Computed values

crystal, case, method, remark, result
clean TiN (100) facet, "reaction [C4H7O]* + RuCp2 → C5H5* + [C4H7O]Ru(C5H5)* (RuCp2 = bis(cyclopentadienyl)ruthenium) at a full inhibitor layer of butanal (bound by butanal → C4H7O* + ½ H2; 5.6 per nm²), less one molecule per cell,, 1.78 nm² cell, gas at 10 Pa", transition-state theory on rev-vdW-DF2//r2SCAN+rVV10, "not checked against measurements; from a constrained structure, not a true saddle; the constraint may raise the top; with estimated vibrations", "Arrhenius activation energy of the reaction from the adsorbed state at 250 °C 3.55 eV; log10 of the surface reaction rate constant relative to the adsorbed state, k in s⁻¹, T = 250 °C -21.4; decadic logarithm of the reverse reaction rate constant, k in s⁻¹, at 250 °C -0.9; log10 of the gross forward rate per site in s⁻¹ at 250 °C, not corrected for the reverse reaction -30.0"
native copper oxide modeled as Cu2O(100) with 5.6 bridging OH nm⁻², "reaction O-H* + CoCp2 → O-Co(C5H5)* + CpH (CoCp2 = bis(cyclopentadienyl)cobalt), 1.43 nm² cell, gas at 10 Pa", transition-state theory on optB88-vdW//r2SCAN+rVV10, r2SCAN+rVV10 missed its lab check on sticking probabilities; a spin crossing wasn't calculated, "Arrhenius activation energy of the reaction from the adsorbed state at 250 °C 1.15 eV; log10 of the surface reaction rate constant relative to the adsorbed state, k in s⁻¹, T = 250 °C 0.5; decadic logarithm of the reverse reaction rate constant, k in s⁻¹, at 250 °C 8.1; log10 of the fraction of impinging molecules that react at 250 °C -9.6"
a-SiO2 slab with 4.1 surface OH per nm², "reaction O-H* + Ta(NtBu)(NMe2)3 → O-Ta(NtBu)(NMe2)2* + HNMe2 (Ta(NtBu)(NMe2)3 = (tert-butylimido)tris(dimethylamido)tantalum), 1.45 nm² cell, gas at 10 Pa", transition-state theory on HSE06-D3(BJ)//r2SCAN+rVV10, r2SCAN+rVV10 missed its lab check on sticking probabilities; a lower path may exist; one patch of a glass that a learned potential made; the saddle may be that of another motion; the slab has a lower form, "Arrhenius activation energy of the reaction from the adsorbed state at 250 °C 0.21 eV; log10 of the surface reaction rate constant relative to the adsorbed state, k in s⁻¹, T = 250 °C 10.1; decadic logarithm of the reverse reaction rate constant, k in s⁻¹, at 250 °C 5.6; log10 of the fraction of impinging molecules that react at 250 °C 0.0"
a-Si3N4 slab terminated by NH2 (4.3 nm⁻²) and NH (4.3 nm⁻²), "reaction NH2* + Hacac → acac* + NH3 (Hacac = acetylacetone (enol)), 1.16 nm² cell, gas at 10 Pa", transition-state theory on r2SCAN+rVV10, this method missed its lab check on sticking probabilities; a higher saddle may lie on the way; an upper limit; its edge-sharing tetrahedra may be unusually reactive; one patch of a glass that a learned potential made; the slab has a lower form, "Arrhenius activation energy of the reaction from the adsorbed state at 250 °C 0.83 eV; log10 of the prefactor of the reaction from the adsorbed state in s⁻¹ at 250 °C 11.6; log10 of the surface reaction rate constant relative to the adsorbed state, k in s⁻¹, T = 250 °C 3.6; log10 of the fraction of impinging molecules that react at 250 °C -8.0"
"W (110), bare", "reaction Hf(NMe2)4 → C8H23HfN4* + H* (by C-H scission; Hf(NMe2)4 = tetrakis(dimethylamido)hafnium) at a full inhibitor layer of 1,3-diisopropylimidazol-2-ylidene (bound by IiPr → C9H15N2* + ½ H2; 1.3 per nm²), less one molecule per cell,, 1.48 nm² cell, gas at 10 Pa", transition-state theory on optB88-vdW//r2SCAN+rVV10, not checked against measurements; an unconfirmed saddle; its electronic state is in doubt; with estimated vibrations, "Arrhenius activation energy of the reaction from the adsorbed state at 250 °C 0.40 eV; log10 of the surface reaction rate constant relative to the adsorbed state, k in s⁻¹, T = 250 °C 9.3; decadic logarithm of the reverse reaction rate constant, k in s⁻¹, at 250 °C 3.2; log10 of the fraction of impinging molecules that react at 250 °C 0.0"
amorphous Al2O3 with 7.2 OH per nm², "reaction [C6H5N]H* + Ru(EtCp)2 → [C6H5N]Ru(EtCp)* + EtCpH (Ru(EtCp)2 = bis(ethylcyclopentadienyl)ruthenium) at a full inhibitor layer of aniline (bound by aniline + OH* → C6H6N* + H2O; 4.5 per nm²), less one molecule per cell,, 1.11 nm² cell, gas at 10 Pa", transition-state theory on ωB97M-V//r2SCAN+rVV10, not checked against measurements; a higher saddle may lie on the way; crowded by its periodic images; one patch of a glass that a learned potential made; the slab has a lower form; with estimated vibrations, "Arrhenius activation energy of the reaction from the adsorbed state at 250 °C 4.02 eV; log10 of the surface reaction rate constant relative to the adsorbed state, k in s⁻¹, T = 250 °C -26.8"
"Cu (111), bare", "reaction SiPh(OMe)3 → C9H13O3Si* + H* (by C-H scission; SiPh(OMe)3 = trimethoxy(phenyl)silane), 1.48 nm² cell, gas at 10 Pa", transition-state theory on optB88-vdW//r2SCAN+rVV10, r2SCAN+rVV10 missed its lab check on sticking probabilities, "Arrhenius activation energy of the reaction from the adsorbed state at 250 °C 1.21 eV; log10 of the surface reaction rate constant relative to the adsorbed state, k in s⁻¹, T = 250 °C 1.4; decadic logarithm of the reverse reaction rate constant, k in s⁻¹, at 250 °C 6.7; log10 of the fraction of impinging molecules that react at 250 °C -9.7"
a-HfO2 slab with 6.7 surface OH per nm², "reaction O-H* + HfCp(NMe2)3 → O-Hf(C5H5)(NMe2)2* + HNMe2 (HfCp(NMe2)3 = (cyclopentadienyl)tris(dimethylamido)hafnium) at a full inhibitor layer of butanethiol (bound by BuSH + OH* → C4H9S* + H2O; 3.3 per nm²), less one molecule per cell,, 1.19 nm² cell, gas at 10 Pa", transition-state theory on HSE06-D3(BJ)//r2SCAN+rVV10, not checked against measurements; an unconfirmed saddle; one patch of a glass that a learned potential made; with estimated vibrations, "Arrhenius activation energy of the reaction from the adsorbed state at 250 °C 0.13 eV; log10 of the surface reaction rate constant relative to the adsorbed state, k in s⁻¹, T = 250 °C 10.3; log10 of the fraction of impinging molecules that react at 250 °C -2.1"
"Mo (110), bare", "reaction MoCp2H2 → MoH(C5H5)2* + H* (MoCp2H2 = bis(cyclopentadienyl)dihydridomolybdenum) at a full inhibitor layer of butanethiol (bound by BuSH → C4H9S* + ½ H2; 5.9 per nm²), 1.54 nm² cell, gas at 10 Pa", transition-state theory on optB88-vdW//r2SCAN+rVV10, "not checked against measurements; from a constrained structure, not a true saddle; the inhibitors move aside, over an unknown barrier; the top may be a constrained point on the way into the layer; with estimated vibrations", "Arrhenius activation energy of the reaction from the adsorbed state at 250 °C 3.95 eV; log10 of the surface reaction rate constant relative to the adsorbed state, k in s⁻¹, T = 250 °C -26.0; log10 of the fraction of impinging molecules that react at 250 °C -39.0"
"Ru (0001), bare", "reaction Hf(NMe2)4 → C8H23HfN4* + H* (by C-H scission; Hf(NMe2)4 = tetrakis(dimethylamido)hafnium) at a full inhibitor layer of CF3COOH (bound by CF3COOH → C2O2F3* + ½ H2; 6.3 per nm²), 1.57 nm² cell, gas at 10 Pa", transition-state theory on rev-vdW-DF2//r2SCAN+rVV10, "not checked against measurements; a higher saddle may lie on the way; other bonds change too; the adsorbed precursor is ionized, so this holds only at about one per cell; the inhibitors move aside, over an unknown barrier; with estimated vibrations", "Arrhenius activation energy of the reaction from the adsorbed state at 250 °C 3.30 eV; log10 of the surface reaction rate constant relative to the adsorbed state, k in s⁻¹, T = 250 °C -23.2"
"hydroxylated monoclinic ZrO2(-111), with 4.5 bridging OH per nm²", "reaction O-H* + Si(nPr)(OMe)3 → O-Si(nPr)(OMe)2* + MeOH (Si(nPr)(OMe)3 = trimethoxy(propyl)silane), 1.33 nm² cell, gas at 10 Pa", transition-state theory on rev-vdW-DF2//r2SCAN+rVV10, this method missed its lab check on sticking probabilities; includes a rearrangement of the surface, "Arrhenius activation energy of the reaction from the adsorbed state at 250 °C 0.44 eV; log10 of the surface reaction rate constant relative to the adsorbed state, k in s⁻¹, T = 250 °C 9.0"